DFT results

| compound | space group | system | method | remark | result |
|---|---|---|---|---|---|
| O on N's site in a stack of monoclinic HfO2(010) between TiN(001) electrodes with 7.5 more O per nm² | - | 4.4 Å inside the electrode from interface 1, at a site bonded to 6 Ti, 9.4×10¹³ per cm² | HSE06 | one site in one model | Bader charge of the O atom -1.45 e |
| O substituting for N in a stack of amorphous ZrO2 sandwiched between TiN(001) electrodes | - | electrode termination layer at interface 1, number of Ti neighbours = 5, sheet density 8.6×10¹³/cm² | HSE06 | one site in one model | Bader charge of the O atom -1.45 e |
| oxygen interstitial in an ruthenium(0001)/amorphous HfO2/ruthenium(0001) stack | - | in the electrode, 3.5 Å from interface 1, 10.5×10¹³ cm⁻² | HSE06 | one site in one model; run without spin | Bader charge of the O atom -1.00 e |
| interstitial O in a stack of orthorhombic Hf0.5Zr0.5O2 between W(001) electrodes with 6.0 more O per nm² | - | in the terminating plane of the electrode at interface 2, density 7.5×10¹³ cm⁻² | HSE06 | one site in one model | Bader charge of the O atom -1.27 e |
| oxygen interstitial in an molybdenum(110)/amorphous Al2O3/molybdenum(110) stack | - | in the electrode, 3.3 Å from interface 1, 8.9×10¹³ cm⁻² | LAK | one site in one model; unstable Bader basins | Bader charge of the O atom -1.31 e |
| O_N in the TiN(001)/a-Ta2O5/TiN(001) stack with 5.2 excess O per nm² | - | N = 8.6×10¹³ cm⁻², inside the electrode at 4.3 Å from interface 1, first shell of 6 Ti | HSE06 | one site in one model | Bader charge of the O atom -1.50 e |
| 2H-MoSe2 | P63/mmc, hexagonal | interstitial oxygen atom | r2SCAN+rVV10 | - | Bader charge of the O atom (defect charge 0) -1.13 e; Bader charge of the O atom (defect charge -1) -1.12 e |
| O substituting for C in a stack of amorphous HfO2 sandwiched between Ti3AlC(001) electrodes | - | N = 7.2×10¹³ cm⁻², inside the electrode at 2.0 Å from interface 1, first shell of 6 Ti | PBEsol | one site in one model | Bader charge of the O atom -1.51 e |
| C | Fd-3m | O on C's site | r2SCAN | this charge state isn't settled | Bader charge of the O atom (defect charge 0) -1.06 e |
| molybdenite (MoS2) | P63/mmc, hexagonal | interstitial oxygen atom | r2SCAN+rVV10 | - | Bader charge of the O atom (defect charge 0) -1.25 e |
| interstitial O in a stack of amorphous Al2O3 between TaN(001) electrodes with 4.8 more O per nm² | - | 3.3 Å inside the electrode from interface 1, 8.0×10¹³ per cm² | LAK | one site in one model | Bader charge of the O atom -1.30 e |
| fluorite CaF2 | - | interstitial oxygen atom | r2SCAN | the guest may have taken a host atom's site | Bader charge of the O atom (defect charge -1) -0.90 e; Bader charge of the O atom (defect charge -2) -1.45 e |